crystal  system  functional  remark  energy to release H to an interstitial site 5.0 Å into amorphous InGaZnO4, Fermi level at mid-gap of amorphous InGaZnO4 [eV]  energy to release H to an interstitial site 5.0 Å into amorphous InGaZnO4, Fermi level at the CBM of amorphous InGaZnO4 [eV]
N on O's site with added H near the interface of amorphous SiO2 on amorphous InGaZnO4 (model 2)  6.4 Å into the amorphous InGaZnO4 from interface 1  DFT (r2SCAN)  one site in one model; its depth differs with its charge; not checked against measurements  0.43  0.43